Calculated properties

We ran HISS+SOC on the (010) face of orthorhombic CaAuIn<sub>2</sub> [No. 63] (10.8 Å film) (remark: doubtful) and found that its density of states within about 0.2 eV of the Fermi level is 0.317 states/eV per atom. When the (100) face of tetragonal Pt<sub>7</sub>ZnSi<sub>2</sub> [No. 139] (7.9 Å film) is calculated with PBEsol, the density of states within about 0.2 eV of the Fermi level is 0.607 states/eV per atom. We ran r2SCAN+D3(BJ)-ATM on a neutral Cu-on-Ge antisite defect in triclinic CuGeF<sub>6</sub> [No. 2] (32-atom cell, from the pure elements) and found that its formation energy is 5.93 eV. We ran PBEsol+SOC on BaRuO3 [P63mc] (remark: doubtful: the cells may be in different spin or electronic states, so their differences needn't come from the stated change) and found that its density of states within about 0.4 eV of the Fermi level is 0.586 states/eV per atom. We ran HSE06 on the (110) surface of Sc8PdCu2 [C2/m] (13.4 Å film) and found that its theoretical band gap is 0.00 eV. We ran r²SCAN on the (11-20) face of rhombohedral ScMoO<sub>2</sub> [No. 166] (9.1 Å film) (remark: doubtful: a missing or small moment may come from starting with too little spin, or none) and found that its surface energy is 0.53 J/m². We ran r²SCAN on the (001) surface of WMo2O6 [P42/mnm] (8.1 Å film) and found that its density of states within about 0.2 eV of the Fermi level is 0.344 states/eV per atom. When tetragonal K<sub>2</sub>Li<sub>3</sub>AgV<sub>2</sub>O<sub>8</sub> [No. 81] is calculated with HSE06, the energy of mixing from KAg2VO4 and KLi2VO4 in the I-42m structure is -2.758 meV/atom. We ran HSE06 on I substituting for Te in Cs6OTe2 [P-3] (1 in 6) (remark: doubtful) and found that its net spin moment of the cell is 1 μB. We ran r²SCAN on rhombohedral Sn<sub>4</sub>GeSi<sub>3</sub> [No. 160] and found that its density of states within about 0.4 eV of the Fermi level is 0.167 states/eV per atom. We ran r²SCAN on the (010) face of orthorhombic SrZn<sub>2</sub>Al<sub>5</sub> [No. 71] (14.6 Å film) and found that its surface energy is 0.91 J/m². When a substitutional Ge impurity at the Al site (site 2 of 2) in rhombohedral Al<sub>2</sub>B<sub>4</sub>N<sub>5</sub>As [No. 146] (1 in 8) is calculated with optPBE-vdW (remark: doubtful: it includes the strain energy of another functional's geometry), the substitution energy is 5.12 eV.